DFT results

Calculations on a Cl atom (bonded to Si; one of 4 alike) of intact adsorbed Si2Cl6 on hydroxylated α-Al2O3(0001), with 15.3 bridging OH per nm² (coverage 0.73 per nm²) with r2SCAN on r2SCAN+rVV10 geometries (remark: partly dissociated, with a bond stretched by over 18%; a bond of the surface opens) yield a ground-state Bader charge of Cl of -0.74 e, a Bader charge of Cl with the core hole (hole charge included) of 0.00 e, a core-hole-induced increase in the adsorbate's Bader electron count (overestimates CT) of 0.09 and a range of initial-state Cl 2p3/2 core-level shifts among like atoms (max − min) of 0.38 eV.